DFT results

| formula | space group | case | method | remark | on-site spring constant k_min of platinum in the most compliant direction [eV/Å²] | intermediate principal value of the onsite force-constant tensor Φii of the platinum atom [eV/Å²] | on-site force constant of Pt along the stiffest direction [eV/Å²] |
|---|---|---|---|---|---|---|---|
| zinc-blende gallium monoarsenide | No. 216 | Pt at an interstitial site, charge-neutral | r2SCAN | rough, as an atom is too loosely held to be harmonic | 2.1 | 6.9 | 6.9 |